{"formula": "In3CrO6 (indium chromium oxide)", "sg": "R-3", "xc": "r2SCAN+U", "crystal density [g/cm³]": 6.68, "ΔE vs. competing phases [meV/atom]": 13}
{"formula": "intermetallic Mg7Ag2", "sg": "C2/m", "xc": "DFT (r2SCAN)", "crystal density [g/cm³]": 3.57, "ΔE vs. competing phases [meV/atom]": 51, "cohesive energy E_c [eV per atom]": 2.04, "N(E_F) [per eV per atom]": 0.26}
{"formula": "pseudobrookite cobalt dititanate", "xc": "r2SCAN+U", "crystal density [g/cm³]": 4.24, "ΔE vs. competing phases [meV/atom]": -5}
{"formula": "8H-silicon carbide", "xc": "DFT (r2SCAN)", "crystal density [g/cm³]": 3.22, "ΔE vs. competing phases [meV/atom]": -300, "cohesive energy E_c [eV per atom]": 6.44, "measured": "SiC (phase not stated): density 3.2 g/cm³ (fibre), cohesive energy 1185 kJ/mol, or 6.141 eV per atom"}
{"formula": "Sr2SiS4", "sg": "P21/m", "xc": "r2SCAN+rVV10", "crystal density [g/cm³]": 3.26, "ΔE vs. competing phases [meV/atom]": -65, "cohesive energy E_c [eV per atom]": 4.84, "measured": "density 3.23 g/cm³ (monoclinic, X-ray density)"}
{"formula": "intermetallic Fe3Ni12Zn", "sg": "P4/mmm", "xc": "DFT (r2SCAN)", "crystal density [g/cm³]": 8.95, "ΔE vs. competing phases [meV/atom]": 0, "cohesive energy E_c [eV per atom]": 4.59, "N(E_F) [per eV per atom]": 0.48}
{"formula": "Mg3Hg2Se5 (magnesium mercury selenide)", "sg": "C2", "xc": "r2SCAN+rVV10", "crystal density [g/cm³]": 5.32, "ΔE vs. competing phases [meV/atom]": 34, "cohesive energy E_c [eV per atom]": 3.00}
{"formula": "La4SiO2", "sg": "Cmcm", "xc": "r2SCAN+rVV10", "crystal density [g/cm³]": 6.51, "ΔE vs. competing phases [meV/atom]": 57, "cohesive energy E_c [eV per atom]": 5.90, "N(E_F) [per eV per atom]": 0.43}